First-principles data

compound & symmetry & system & method & result \\
\hline
Ti$_4$CN$_3$ & P2/m & - & HSE12 & theoretical VBM–CBM gap 0.00 eV \\
ordered Mg$_{0.5}$Zn$_{1.5}$OS & C2 & - & PBEsol & effective mass of electrons 0.18 m₀ \\
ordered PbSnSeS$_{0.5}$Te$_{0.5}$ & Cm & +3% biaxial strain in the (001) plane, other dimensions held & PBEsol & elastic strain energy 15.79 meV/atom; mean in-plane stress σ$_∥$ (positive = tensile) 2.600 GPa \\
ordered Ba$_{0.5}$Sr$_{0.5}$La$_2$CdO$_5$ & I422 & - & TASK & effective mass of electrons 1.00 m₀ \\
Ta$_3$Zr$_3$CN$_2$ & P3m1 & - & r2SCAN+SOC & ΔE$_f$ -1.00 eV/atom \\
InAl$_2$P$_2$Bi & Cm & - & PBEsol & effective mass of electrons 0.07 m₀ \\
Rb2AlH5 & P4/mmm & on the lattice of Cs2AlH5 & PET-OMAD-S (machine-learned potential) & lowest ω$_{opt}$(Γ) (< 0 if imaginary) 55.04 cm^-1 \\
Y$_2$AgF$_8$ & C2/m & - & HSE06 & mean density of states in a window of roughly ±0.4 eV centred on E$_F$ 0.215 states/eV per atom \\